Crystal & Symmetry & System & Theory & Remark & Surface energy γ [J/m²] \\
\hline
Ta2GaC MAX phase & P63/mmc & (10-11) surface & r²SCAN & - & 2.33 \\
HfGaSb & P4/nmm & (001) face & r2SCAN+rVV10 & - & 0.78 \\
Cd3Zn5Br16 & C2 & (100) face & r2SCAN+rVV10 & - & 0.25 \\
CaCu4Au & P-6m2 & (0001) face & r²SCAN & - & 1.33 \\
Nb6IrSi & Pmna & (001) surface & r²SCAN & - & 2.63 \\
BeZnSn2As4 & I-4 & (102) face & r²SCAN & - & 0.78 \\
SbNOF6 & P1 & (110) face & r2SCAN+rVV10 & - & 0.20 \\
BaAgSb & P63/mmc & (0001) face & r²SCAN & - & 0.74 \\
SrLa2O4 & Pnma & (100) surface & r²SCAN & - & 0.83 \\
GaSe & Pnnm & (110) surface & r2SCAN+rVV10 & - & 0.40 \\
Ta2Ru4ZnSn & Fd-3m & (210) face & r²SCAN & - & 2.82 \\
Sr6La2Al4O15 & Cc & (010) face & r²SCAN & - & 0.99 \\
NaCaIn4N4 & P2/m & (20-3) face & r2SCAN+rVV10 & - & 0.92 \\
CdZnS2 & R3m & (11-20) face & r2SCAN+rVV10 & - & 0.55 \\
Mg2Si5N8 & Cc & (110) face & r²SCAN & - & 2.11 \\
Ag3TaSe2S2 & Pmn21 & (010) face & r2SCAN+rVV10 & - & 0.22 \\
Tl2Ag2TeS & P21/m & (100) face & r2SCAN+rVV10 & perhaps lowered by a distortion & 0.44 \\
MgMnTi2O6 & R3 & (0001) face & r2SCAN+U & - & 1.05 \\
MgPtH & P4/mmm & (211) face & r²SCAN & - & 1.05 \\
Li3Mn3Sn2 & Pn-3m & (100) face & r²SCAN & - & 1.03 \\
Ta8MoGa2Sn & C2/c & (201) surface & r²SCAN & - & 2.42 \\
Ca2N & R-3m & (0001) surface & r²SCAN & - & 0.50 \\
Th2Pa2O9 & P-3m1 & (0001) face & r²SCAN & - & 0.86 \\
TlPbZrNbO6 & R3m & (11-23) surface & r²SCAN & - & 0.81 \\